First-principles data

Calculations on an O atom (bonded to 1 Ga and 2 Zn; 1.61 Å from the defect) at interstitial H (charge +1; as a hydroxyl; nearest metals Ga at 2.4 Å, Ga at 2.6 Å, Zn at 2.6 Å, Ga at 2.6 Å and Zn at 3.2 Å) in amorphous Ga-Zn-O with Ga:Zn = 2:1 with HSE06 on r2SCAN geometries (remark: such values missed their lab check; a learned potential made the glass) yield a ¹⁷O quadrupolar coupling constant C_Q of -3.57 MHz.

With DD-PBE0 on HSE06 geometries, we obtain for the As_N-Ca_Ga associate in gallium nitride GaN (charge +2, spin 1/2, about C1 symmetry, nucleus: N with 3 Ga at 1.89 to 1.94 Å and 1 Ca at 2.17 Å, 3.13 Å from the atom with the most spin) an a_iso(¹⁴N) of 8.28 MHz, a dipolar hyperfine coupling T of ¹⁴N (A∥ = A_iso + 2T) of 4.34 MHz, a quadrupolar coupling constant C_Q for nitrogen-14 of -2.38 MHz and a spin density integrated over the atom's Voronoi cell of 0.084 electrons.

With r2SCAN+rVV10, we obtain for the reaction Ca-O + NH3 → Ca-NH2 + H-O of one molecule with one Ca-O bond in a-CaMgSi2O6 (at one 2.31 Å bond picked for a low transition state and for a low product, with the attacked Ca bonded to 6 O, and the leaving O to 1 Si and 2 Ca at angles of 108° and 132° to the bond, before the molecule comes) (remark: a learned potential made the glass) a Bader atomic charge Q of the attacked calcium centre of 1.66 e and a QTAIM charge of the leaving O atom of -1.56 e.

With harmonic transition-state theory on rev-vdW-DF2, we obtain for the dissociation of adsorbed Si3H8 into adsorbed SiH3SiHSiH3 and adsorbed H on the Si-terminated (011) surface of MnP-type RhSi (b < a < c setting) precovered with 8.8 Cl per nm² (surface cell area 1.58 nm²) (remark: this method missed its lab check on clean surfaces' barriers; the barrier may be far too high, as the path may not begin at the reactant's lowest pose; the layer rearranges into a higher form than its reference, and a lower one may exist; the barrier may be too low, as DFT didn't follow the whole path) a log10 of the rate constant of the forward reaction in s⁻¹ at 200 °C of 6.7, a log10 of the rate constant of the forward reaction in s⁻¹ at 300 °C of 7.7, a log10 of the rate constant of the forward reaction in s⁻¹ at 400 °C of 8.4 and a log10(s_r) at 300 °C, with s_r the reactive sticking coefficient without blocking by the layer of -5.3.